DFT results

DFT (PBE) gives InAlN2 in R3m a calculated E_g (direct) of 0.862 eV. When Al0.5In0.5N (alloy, wurtzite, P63mc) is measured, the optical gap is 2.56 eV (film, sputtered on sapphire, degenerate n-type 10^20-10^21 cm-3, Burstein-Moss shifted).